First-principles data

According to DFT-r2SCAN, Nb2Ni3Co (R-3m) (at 7.5 GPa) has a minimum optical phonon frequency ω_min at the Γ point (imaginary modes negative) of 22.83 1/cm. At the optB86b-vdW level, SiSSe (Ima2) (remark: doubtful: it relaxed to a cell whose proportions differ from the given one's by over 8%) shows a minimum optical phonon frequency ω_min at the Γ point (imaginary modes negative) of 67.30 1/cm. According to DFT-PBEsol, ordered Ti0.5Hf0.5Cr2 (F-43m, No. 216) has a minimum optical phonon frequency ω_min at the Γ point (imaginary modes negative) of 177.7 1/cm. According to MACE-MPA-0 (machine-learned potential), ordered Ag2Si0.5Ge0.5O3 (Cm, No. 8) has a minimum optical phonon frequency ω_min at the Γ point (imaginary modes negative) of -26.88 1/cm. At the DFT-PBEsol level, PbZrBa2O6 (Fm-3m, No. 225) (uniaxial strain ε = -0.5% along [111]) shows a minimum optical phonon frequency ω_min at the Γ point (imaginary modes negative) of -105.7 1/cm, an average high-frequency dielectric constant of 5.208, an isotropically averaged refractive index n(λ → ∞) of 2.282 and a linear birefringence (e-ray index minus o-ray index) of -0.005. According to PET-OMAD-S (machine-learned potential), Zn2HgTe3 (P3m1, No. 156) has a minimum optical phonon frequency ω_min at the Γ point (imaginary modes negative) of 22.91 1/cm. At the DFT-r2SCAN level, spinel Ge3N4 (uniaxial strain ε = +2% along [001]) shows a minimum optical phonon frequency ω_min at the Γ point (imaginary modes negative) of 147.6 1/cm. According to PET-OMat-S (machine-learned potential), Sr4Pt (P2/m) (on the lattice of Ba4Pt) has a minimum optical phonon frequency ω_min at the Γ point (imaginary modes negative) of 26.45 1/cm.